DFT results

Within DFT (r2SCAN), Zr3C2Cl2 (P-3m1) is found to have a volume of 17.3 Å³ per atom.
Within r2SCAN+rVV10, AgCuHgSnTe4 (I-4) is found to have a volume of 31.4 Å³ per atom.
Zn4Al12GeN2O27 (P-1) was studied in r2SCAN+rVV10, where its volume equals 9.8 Å³ per atom.
K2ZnTe2 (Ibam) was studied in r2SCAN+rVV10, where its volume equals 34.7 Å³ per atom.
K2TaAsO6 (Fm-3m) was studied in DFT (r2SCAN), where its volume equals 11.4 Å³ per atom.
NaGaSnN2 (P6_3mc) was studied in hybrid DFT (HSE06), where its volume equals 14.4 Å³ per atom.
Cu2MgNb2O8 (C2/m) was studied in r2SCAN+U, where its volume equals 11.6 Å³ per atom.
Within DFT (r2SCAN), Sr2Ir2O7 (Fd-3m) is found to have a volume of 12.9 Å³ per atom.
Within r2SCAN+rVV10, Cu3In (I4/mmm) is found to have a volume of 13.6 Å³ per atom.
Mg2InO(OH)3 (P2_1/m) was studied in HSEsol, where its volume equals 9.8 Å³ per atom.
Ca2Pd12Cd2BN (P-4m2) was studied in DFT (r2SCAN), where its volume equals 15.4 Å³ per atom.
Within DFT (r2SCAN), Li2Zr7S9 (P-3m1) is found to have a volume of 17.8 Å³ per atom.
LiW3O5N (Cmc2_1) was studied in r2SCAN+U, where its volume equals 11.4 Å³ per atom.
Within r2SCAN+rVV10, ordered InSb0.5P0.5 (I-42d) is found to have a volume of 29.7 Å³ per atom.
Within DFT (r2SCAN), Zr4Nb3VC4N4 (P4mm) is found to have a volume of 11.6 Å³ per atom.
Within DFT (PBEsol), CoBe3Al2 (P63/mmc) is found to have a volume of 10.3 Å³ per atom.
Within DFT (r2SCAN), PtSnO4 (P2_12_12) is found to have a volume of 11.5 Å³ per atom.
Within DFT (r2SCAN), W9N (Amm2) is found to have a volume of 14.8 Å³ per atom.
Within DFT (r2SCAN), Mo4SiO8 (F-43m) is found to have a volume of 10.8 Å³ per atom.
Within DFT (r2SCAN), CuBe3GaO5 (R3m) is found to have a volume of 8.4 Å³ per atom.
Within r2SCAN+rVV10, Rb6PdH2 (C2/m) is found to have a volume of 54.8 Å³ per atom.
Within vdW-DF3-opt2, Li6GeSbS2 (I4/mmm) is found to have a volume of 16.9 Å³ per atom.
Within r2SCAN+rVV10, Rb2SnBr2F2 (Pnma) is found to have a volume of 28.9 Å³ per atom.
Li3MgSi4 (P4_1) was studied in DFT (r2SCAN), where its volume equals 16.0 Å³ per atom.